DFT results

Within LAK on r2SCAN geometries, hexagonal ZnO (P63mc) in which Ge substitutes for 2.08% of the Zn (dopant concentration 8.8×10²⁰ cm⁻³) (periodic dopants in charge state q = 0, undoped lattice parameters from r2SCAN, w/o SOC) (remark: the same calculation in HSE06 missed its lab check) is found to have an electron conductivity effective mass of 0.524 m₀ and an ωp (unscreened) of 2.16 eV.
Within LAK on r2SCAN geometries, germanium (space group Fd-3m) with a substitutional arsenic concentration of 1.4×10²¹ atoms/cm³ (3.12 at.%) (periodically repeated neutral dopants, lattice constants fixed at the undoped r2SCAN values, no SOC, L-point conduction band edge) (remark: the same calculation in HSE06 missed its lab check; the sampled k-points may miss some valleys) is found to have an electron conductivity effective mass of 0.217 m₀ and an ωp (unscreened) of 2.94 eV.
Within DFT (r2SCAN), InGaZnO4 (R3m) with Al on 25% of the Zn sites (3.1×10²¹ cm⁻³) (crystal with Ga and Zn in separate layers, periodic array of neutral dopants, at the undoped r2SCAN lattice, no spin-orbit coupling) (remark: the same calculation in HSE06 missed its lab check) is found to have an electron conductivity effective mass of 0.662 m₀ and an ωp (unscreened) of 2.53 eV.
Ge-doped InGaZnO4 (R3m, 25% of Ga sites substituted, 3.1×10²¹ cm⁻³) (crystal with separate Ga and Zn layers, neutral dopants in a periodic supercell, undoped r2SCAN lattice parameters, without SOC) was studied in TASK on r2SCAN geometries (remark: the same calculation in HSE06 missed its lab check), where its electron conductivity effective mass equals 0.644 m₀ and its ωp (unscreened) equals 2.56 eV.
the 3C polytype of SiC (F-43m) with bismuth substituting for 3.12% of the carbon at a dopant density of 1.5×10²¹ cm⁻³ (periodic dopants in charge state q = 0, undoped lattice parameters from r2SCAN, w/o SOC) was studied in TASK on r2SCAN geometries (remark: the same calculation in HSE06 missed its lab check; the mass is rough, as the band is strongly mixed), where its electron conductivity effective mass equals 0.336 m₀ and its ωp (unscreened) equals 2.49 eV.
4H-SiC (P63mc) with Sb on 6.25% of the Si sites (3.0×10²¹ cm⁻³) (periodic array of neutral dopants, site beside 4 C (quasi-cubic), at the undoped r2SCAN lattice, site symmetry 3m, no spin-orbit coupling) was studied in DFT (r2SCAN) (remark: the same calculation in HSE06 missed its lab check; another form is close in energy, and other methods may prefer it), where its electron conductivity effective mass equals 0.521 m₀ and its ωp (unscreened) equals 2.83 eV.
Within TASK on r2SCAN geometries, Si-substituted InP (F-43m, 1.56% Si occupancy on the In site, 3.1×10²⁰ cm⁻³) (ordered doping with neutral centers, lattice parameters constrained to undoped r2SCAN+rVV10 values, excluding spin-orbit coupling) (remark: the same calculation in HSE06 missed its lab check; the band is ill-defined at some k-points; the sampled k-points may miss some valleys) is found to have an electron conductivity effective mass of 0.294 m₀ and an ωp (unscreened) of 1.20 eV.
Within HSE06 on r2SCAN geometries, SnO2 (space group P42/mnm) with 1.56% of the O atoms replaced by H (8.6×10²⁰ cm⁻³) (periodic dopants in charge state q = 0, undoped lattice parameters from r2SCAN, w/o SOC) (remark: this method missed its lab check) is found to have an electron conductivity effective mass of 0.414 m₀ and an ωp (unscreened) of 1.69 eV.